Calculated properties

Calculations on Mg5ZnO6 (P31m) with DFT-HSE06 (remark: doubtful: it includes the strain energy of another functional's geometry) yield an energy of mixing from ZnO and MgO in the P63mc structure of -3.047 meV/atom.